First-principles data

With r²SCAN on HSE06 geometries, we obtain for the Te_Si–Vac_Si center in diamond cubic silicon in #227 (charge +1, spin 1/2, about Cs symmetry, nucleus: Si with 3 Si at 2.35 to 2.48 Å, 3.7 Å from the atom with the most spin, mean of 2 alike) (remark: the isotropic part lacks core polarization) an isotropic HFCC of ²⁹Si of -33.5 MHz and an axial spin-dipolar term b of the ²⁹Si A-tensor (A∥ = a_iso + 2b) of -1.97 MHz.
Calculations on the P_Si–Cᵢ center in 4H-silicon carbide (4H polytype, charge +1, spin 1, on the hexagonal site of Si, about Cs symmetry, nucleus: Si with 4 C at 1.79 to 1.88 Å, 1.79 Å from the atom with the most spin, mean of 2 alike) with hybrid DFT (HSE06) (remark: the isotropic part lacks core polarization) yield an isotropic HFCC of ²⁹Si of -31.5 MHz and an axial spin-dipolar term b of the ²⁹Si A-tensor (A∥ = a_iso + 2b) of -4.36 MHz.
Calculations on the C_Si–C_Si center in β-silicon nitride (charge -1, spin 1/2, about C1 symmetry, nucleus: Si with 4 N at 1.72 to 1.74 Å, 2.58 Å from the atom with the most spin) with DD-PBE0 on HSE06 geometries (remark: this charge is never the stable one; the isotropic part lacks core polarization) yield an isotropic HFCC of ²⁹Si of -81.0 MHz and an axial spin-dipolar term b of the ²⁹Si A-tensor (A∥ = a_iso + 2b) of -4.40 MHz.
With hybrid DFT (HSE06), we obtain for P on Si's site next to a vacancy of Si in α-quartz SiO2 in P3221 (charge 0, spin 1/2, about C1 symmetry, nucleus: Si with 4 O at 1.60 to 1.62 Å, 3.59 Å from the atom with the most spin) (remark: the isotropic part lacks core polarization) an isotropic HFCC of ²⁹Si of -0.17 MHz and an axial spin-dipolar term b of the ²⁹Si A-tensor (A∥ = a_iso + 2b) of -0.30 MHz.
Calculations on Vac_Si in zincblende GeSi (an ordered alloy, charge -1, spin 3/2, about Td symmetry, nucleus: Si with 4 Ge at 2.40 to 2.42 Å, 2.42 Å from the atom with the most spin, mean of 12 alike) with DD-PBE0 on HSE06 geometries (remark: the isotropic part lacks core polarization) yield an isotropic HFCC of ²⁹Si of -7.11 MHz and an axial spin-dipolar term b of the ²⁹Si A-tensor (A∥ = a_iso + 2b) of -1.87 MHz.